DFT results

HfO2, O PKA, baddeleyite-type monoclinic cell, a < b < c, β = 99°, recoil atom bonded to 3 Hf, 192-atom supercell at 0 K, PKA direction [-0.48 0.21 1], 46° off the direction to a bonded neighbour, impact parameter 1.1 Å to the O atom 2.5 Å ahead, single trajectory, PKA energy 88.7 eV | r²SCAN molecular dynamics (remark: the pseudopotentials are a few % off in the closest collision) | displacement of the primary knock-on atom from its lattice site at 2.41 fs 0.78 Å | displacement of the primary knock-on atom from its lattice site at 3.82 fs 1.21 Å | displacement of the primary knock-on atom from its lattice site at 5.65 fs 1.76 Å | displacement of the primary knock-on atom from its lattice site at 8.3 fs 2.52 Å | displacement of the primary knock-on atom from its lattice site at 12.55 fs 3.15 Å | displacement of the primary knock-on atom from its lattice site at 18.33 fs 3.75 Å
MoS2, S PKA, 2H stacking, CN = 3 (Mo), 150-atom cell, 0 K, cell parameters from r2SCAN+rVV10, launched about 3° from a bond line, towards the bonded atom, 3° off the nearest bond, 47° to c, miss distance 0.1 Å from the Mo atom 2.4 Å in front, one MD trajectory, 24.8 eV PKA | r²SCAN molecular dynamics | displacement of the primary knock-on atom from its lattice site at 39.83 fs 0.76 Å | displacement of the primary knock-on atom from its lattice site at 58.65 fs 1.73 Å | displacement of the primary knock-on atom from its lattice site at 91.55 fs 2.81 Å | displacement of the primary knock-on atom from its lattice site at 132.01 fs 3.19 Å | displacement of the primary knock-on atom from its lattice site at 197.03 fs 4.61 Å | displacement of the primary knock-on atom from its lattice site at 298.85 fs 4.79 Å